DFT results

| Formula | Symmetry | System | Theory | Remark | Result |
|---|---|---|---|---|---|
| cubic molybdenum (Mo) | Im-3m, cubic | Ti-S complex formed by replacing two Mo atoms with one Ti and one S, 108-site supercell, pair separation 2.75 Å, lattice-site separation 3.15 Å, 4 common host neighbors | RPBE on rescaled r2SCAN geometries | the same calculation in r2SCAN missed its lab check on indium's pairs in Cu and Ag | pair binding energy (positive when binding is favorable) 0.079 eV |
| cubic copper (Cu) | Fm-3m, cubic | pair of substitutional zinc (replacing copper) and interstitial hydrogen atoms, 108 atoms in the defect-free supercell | r2SCAN | not checked against measurements | E_b of the most stable configuration found (E_b > 0 for attraction) 0.006 eV |
| one Br atom on suspended monolayer graphene with a mono-H-terminated V6 vacancy (6 terminated rim atoms) | - | - | r2SCAN+rVV10 | barely checked against measurements | E(host) + E(free atom) − E(host + atom) at the lowest-energy site 1.35 eV; E(adsorbed) − E(sheet) − ½E(Br2), deepest site -0.20 eV; energy relative to an adatom on the pristine sheet, at its deepest site -0.61 eV |
| one C atom on free-standing pristine monolayer h-BN | - | - | RPBE-D3(0) on r2SCAN+rVV10 geometries | barely checked against measurements; a lower state that displaces an atom of the sheet isn't counted | E(host) + E(free atom) − E(host + atom) at the lowest-energy site 1.03 eV |
| one In atom on free-standing pristine graphene, at 6% biaxial tension | - | - | rev-vdW-DF2 on r2SCAN+rVV10 geometries | the same calculation in r2SCAN+rVV10 missed its lab check | depth of the deepest binding site below the free-atom energy (positive if bound) 1.44 eV; transition-state energy for penetration relative to the free atom 7.75 eV |
| Fe single atom on a free-standing 1H-WSe2 monolayer with a single O-for-Se substitution in the top Se layer | - | - | RPBE on r2SCAN+rVV10 geometries | the same calculation in r2SCAN+rVV10 missed its lab check | depth of the deepest binding site below the free-atom energy (positive if bound) 0.81 eV; transition-state energy for penetration relative to the free atom 0.53 eV; energy at the most stable site relative to an adatom on the pristine sheet 0.02 eV; energy relative to an adatom on the pristine sheet at the transition state for passing through 1.36 eV |
| cubic nickel monoaluminide (NiAl) | Pm-3m, cubic | complex of substitutional Cu_Ni with off-centre O_Ni, CsCl structure, 108-atom host supercell, relaxed distance 3.30 Å, ideal site distance 4.05 Å, 2 common host neighbors, O with 4 Al and 1 Ni neighbors | r2SCAN | not checked against measurements; may include binding to the vacancy beside O | pair binding energy (positive when binding is favorable) -0.030 eV |
| one Cl atom on free-standing monolayer 1H-MoS2 with one S vacancy in the upper face | - | - | rev-vdW-DF2 on r2SCAN+rVV10 geometries | barely checked against measurements | E(host) + E(free atom) − E(host + atom) at the lowest-energy site 3.17 eV; E(adsorbed) − E(sheet) − ½E(Cl2), deepest site -1.75 eV; energy relative to an adatom on the pristine sheet, at its deepest site -2.18 eV |
| one F atom on free-standing monolayer h-BN, 21.8° tilt grain boundary (pentagons and heptagons, N–N bonds) | - | inequivalent top and bottom sides of the relaxed defect, top assigned to one of them by convention | rev-vdW-DF2 on r2SCAN+rVV10 geometries | barely checked against measurements | E(host) + E(free atom) − E(host + atom) at the lowest-energy site 3.39 eV; E(adsorbed) − E(sheet) − ½E(F2), deepest site -2.22 eV; energy relative to an adatom on the pristine sheet, at its deepest site -1.31 eV |
| cubic aluminum (Al) | Fm-3m, cubic | pair of substitutional tungsten (replacing aluminum) and interstitial oxygen atoms, 108-site supercell, pair separation 3.44 Å, 2 common host neighbors, O coordinated by 4 Al | PBEsol on rescaled r2SCAN geometries | not checked against measurements; may not be converged with the k-mesh | pair binding energy (positive when binding is favorable) 0.005 eV |
| tetragonal copper dialuminide (CuAl2) | I4/mcm, tetragonal | pair of substitutional silicon (replacing copper) and interstitial carbon atoms, modelled in a 96-site supercell of the θ phase | RPBE on rescaled r2SCAN geometries | not checked against measurements; the lone Si has another site of nearly the same energy; may not be converged with the k-mesh | E_b of the most stable configuration found (E_b > 0 for attraction) -0.007 eV |
| hexagonal ruthenium (Ru) | P6_3/mmc, hexagonal | C_i-N_i defect pair, 96-site cell, d(C–N) = 3.53 Å, 1 host neighbor in common, CN(C–Ru) = 6, CN(N–Ru) = 6 | PBEsol on rescaled r2SCAN geometries | not checked against measurements | pair binding energy (positive when binding is favorable) -0.101 eV |
| cubic iridium (Ir) | Fm-3m, cubic | chlorine-oxygen complex with each atom occupying its own iridium vacancy in an off-centre position, 108-site cell, pair separation 4.36 Å (lattice sites 4.72 Å apart), no host neighbours in common, CN(Cl–Ir) = 3, CN(O–Ir) = 3 | PBEsol on rescaled r2SCAN geometries | the same calculation in r2SCAN missed its lab check on indium's pairs in Cu and Ag; may include binding to the vacancies beside the guests; the interaction reaches far, so further shells and periodic images may matter | pair binding energy (positive when binding is favorable) 0.119 eV |
| one Se atom on free-standing monolayer h-BN with a single B vacancy whose 3 rim atoms are replaced by O | - | - | rev-vdW-DF2 on r2SCAN+rVV10 geometries | barely checked against measurements | E(host) + E(free atom) − E(host + atom) at the lowest-energy site 0.70 eV; energy relative to an adatom on the pristine sheet, at its deepest site -0.03 eV |
| single Ca atom on freestanding pristine monolayer SnS2 in the 1T phase | - | - | RPBE on r2SCAN+rVV10 geometries | the same calculation in r2SCAN+rVV10 missed its lab check; a lower state that displaces an atom of the sheet isn't counted | depth of the deepest binding site below the free-atom energy (positive if bound) 3.29 eV |
| orthorhombic nickel monosilicide (NiSi) | Pnma, orthorhombic | C-H complex (off-center substitutional C at the Ni site, interstitial H), MnP prototype, 96 atoms in the defect-free supercell | r2SCAN | not checked against measurements; may include binding to the vacancy beside C; the interaction reaches far, so further shells and periodic images may matter | E_b of the most stable configuration found (E_b > 0 for attraction) 0.934 eV |
| one Hf atom on free-standing monolayer 1H-MoTe2 with one Te vacancy in the upper face | - | - | RPBE on r2SCAN+rVV10 geometries | the same calculation in r2SCAN+rVV10 missed its lab check | depth of the deepest binding site below the free-atom energy (positive if bound) 6.09 eV; transition-state energy for penetration relative to the free atom -3.59 eV; energy at the most stable site relative to an adatom on the pristine sheet -4.79 eV; energy relative to an adatom on the pristine sheet at the transition state for passing through -2.30 eV |
| Mg single atom on a free-standing 1H-MoSe2 monolayer with a single O-for-Se substitution in the top Se layer | - | - | r2SCAN+rVV10 | this method missed its lab check | depth of the deepest binding site below the free-atom energy (positive if bound) 1.21 eV; transition-state energy for penetration relative to the free atom 2.62 eV; most favorable site energy measured from bulk magnesium 0.61 eV; ΔE_TS for passing through the sheet (ref. bulk Mg) 4.43 eV; energy at the most stable site relative to an adatom on the pristine sheet -0.78 eV; energy relative to an adatom on the pristine sheet at the transition state for passing through 3.05 eV |
| cubic rhodium (Rh) | Fm-3m, cubic | pair of substitutional titanium (replacing rhodium) and interstitial carbon atoms, supercell of 108 sites, pair distance 4.27 Å, 1 shared host neighbour, C with 6 neighbouring Rh | RPBE on rescaled r2SCAN geometries | not checked against measurements | pair binding energy (positive when binding is favorable) 0.047 eV |
| cubic cobalt (Co) | Fm-3m, cubic | N_i-O_i defect pair, 108-site cell, pair separation 4.30 Å, no common host neighbours, N with 6 and O with 6 Co neighbours | RPBE on rescaled r2SCAN geometries | not checked against measurements | pair binding energy (positive when binding is favorable) -0.020 eV |
| single Re atom on free-standing monolayer 1H-MoSe2 with a V_MoSe6 vacancy complex (one Mo and its six Se neighbours missing) | - | - | rev-vdW-DF2 on r2SCAN+rVV10 geometries | the same calculation in r2SCAN+rVV10 missed its lab check; includes a lasting relaxation of the sheet; the empty opening is metastable; a lower state that displaces an atom of the sheet isn't counted | depth of the deepest binding site below the free-atom energy (positive if bound) 7.81 eV; energy at the most stable site relative to an adatom on the pristine sheet -6.41 eV |
| cubic ruthenium aluminide (RuAl) | Pm-3m, cubic | pair of substitutional copper (replacing ruthenium) and interstitial nitrogen atoms, CsCl-type structure, 108-site supercell, separation 2.18 Å, 2 shared host neighbours, N with 2 Al and 3 Ru neighbours | r2SCAN | not checked against measurements | pair binding energy (positive when binding is favorable) -0.243 eV |
| one In atom on free-standing monolayer 1H-MoS2 with one S vacancy in the upper face, at 6% biaxial tension | - | - | rev-vdW-DF2 on r2SCAN+rVV10 geometries | the same calculation in r2SCAN+rVV10 missed its lab check | depth of the deepest binding site below the free-atom energy (positive if bound) 2.93 eV; transition-state energy for penetration relative to the free atom 0.44 eV; energy at the most stable site relative to an adatom on the pristine sheet -0.83 eV; energy relative to an adatom on the pristine sheet at the transition state for passing through 2.54 eV |
| lone niobium atom on a free-standing one-layer 1T-HfSe2 membrane with two Se vacancies, one in each face and as near each other as possible | - | - | rev-vdW-DF2 on r2SCAN+rVV10 geometries | the same calculation in r2SCAN+rVV10 missed its lab check; the empty opening is metastable | depth of the deepest binding site below the free-atom energy (positive if bound) 5.43 eV; transition-state energy for penetration relative to the free atom -4.18 eV; energy at the most stable site relative to an adatom on the pristine sheet -0.49 eV; energy relative to an adatom on the pristine sheet at the transition state for passing through 0.76 eV |
| single Sc atom on freestanding pristine monolayer PtS2 in the 1T phase | - | - | r2SCAN+rVV10 | this method missed its lab check; at its deepest site the atom has taken the place of one Pt, which it pushed off | depth of the deepest binding site below the free-atom energy (positive if bound) 6.11 eV; most favorable site energy measured from bulk scandium -1.92 eV |
| system of one P atom and a single unsupported 1H-WS2 sheet without defects | - | - | r2SCAN+rVV10 | barely checked against measurements; a lower state that displaces an atom of the sheet isn't counted | E(host) + E(free atom) − E(host + atom) at the lowest-energy site 0.58 eV |
| one S atom on defective freestanding ML 1H-WSe2 (single Se vacancy in the top plane) | - | - | RPBE-D3(0) on r2SCAN+rVV10 geometries | barely checked against measurements | E(host) + E(free atom) − E(host + atom) at the lowest-energy site 6.00 eV; energy relative to an adatom on the pristine sheet, at its deepest site -4.32 eV |
| one Hf adatom on free-standing monolayer 1H-MoS2 with one Mo replaced by Re | - | - | HSE06+rVV10 on r2SCAN+rVV10 geometries | the same calculation in r2SCAN+rVV10 missed its lab check; a lower state that displaces an atom of the sheet isn't counted | depth of the deepest binding site below the free-atom energy (positive if bound) 4.68 eV; energy at the most stable site relative to an adatom on the pristine sheet -2.04 eV |
| Hf adatom on a free-standing GaS monolayer containing a single top-layer S vacancy | - | - | r2SCAN+rVV10 | this method missed its lab check; a lower state that displaces an atom of the sheet isn't counted | depth of the deepest binding site below the free-atom energy (positive if bound) 5.26 eV; most favorable site energy measured from bulk hafnium 1.42 eV; energy at the most stable site relative to an adatom on the pristine sheet -4.13 eV |
| one Re atom on free-standing graphene with a divacancy whose 4 rim atoms are replaced by N and O in turn | - | - | r2SCAN+rVV10 | this method missed its lab check; a lower state that displaces an atom of the sheet isn't counted | depth of the deepest binding site below the free-atom energy (positive if bound) 4.35 eV; most favorable site energy measured from bulk rhenium 3.61 eV; energy at the most stable site relative to an adatom on the pristine sheet -4.19 eV |
| cubic niobium (Nb) | Im-3m, cubic | H_i-O_i defect pair, 108-site cell, d(H–O) = 3.41 Å, 1 host neighbor in common, CN(H–Nb) = 4, CN(O–Nb) = 6 | PBEsol on rescaled r2SCAN geometries | not checked against measurements | pair binding energy (positive when binding is favorable) -0.008 eV |
| one N atom on free-standing graphene with a four-atom hole (one C and its three neighbours) | - | - | RPBE-D3(0) on r2SCAN+rVV10 geometries | barely checked against measurements | E(host) + E(free atom) − E(host + atom) at the lowest-energy site 7.44 eV; E(adsorbed) − E(sheet) − ½E(N2), deepest site -2.41 eV; energy relative to an adatom on the pristine sheet, at its deepest site -6.79 eV |